Calculated properties

| crystal | space group | system | functional | result | measured |
|---|---|---|---|---|---|
| Pd4SrO8 | R-3m, no. 166 | - | MACE-MPA-0 (machine-learned potential) | elastic constant C11 118.7 GPa; elastic constant C12 156.9 GPa; elastic constant C13 59.26 GPa; elastic constant C33 86.59 GPa; elastic constant C44 5.90 GPa | - |
| Sn6S5 | C2/m, no. 12 | - | DFT-PBEsol | volume 23.5 Å³ per atom | - |
| SnS2 | P2_1/c, no. 14 | -2% biaxial strain parallel to (100) | HSE06+D3 | computed smallest direct gap 3.062 eV; energy relative to the unstrained cell 2.792 meV/atom; mean in-plane stress, positive in tension -0.722 GPa | unstrained SnS2 (CdI2 type, P-3m1): smallest direct gap 2.88 eV (single crystal, forbidden direct transitions, optical absorption) |
| C20H16 | P-1, no. 2 | - | HSE06+D3 | computed band gap 3.82 eV | - |
| FeMo3 | Pm-3n, no. 223 | - | BEEF-vdW | largest spin moment on one atom 2.036 μB; Poisson's ratio (Hill average) 0.294; longitudinal speed of sound in a polycrystal 6.277 km/s; transverse speed of sound in a polycrystal 3.393 km/s; elastic Debye temperature 458.6 K | - |
| AgLa2As2O | C2/m, no. 12 | under uniaxial strain of +0.8% in the [001] direction | MACE-MPA-0+D3(BJ) (machine-learned potential) | energy relative to the unstrained cell 0.277 meV/atom; uniaxial stress, positive in tension 0.520 GPa | - |
| Al2VHfN2 | Amm2, no. 38 | - | v2-sregTM | density of states within about 0.2 eV of the Fermi level 0.564 states/eV per atom | - |
| AgPt4CoRu2 | P4/mmm, no. 123 | - | DFT-PBEsol | transverse speed of sound in a polycrystal 2.544 km/s; elastic Debye temperature 349.4 K | - |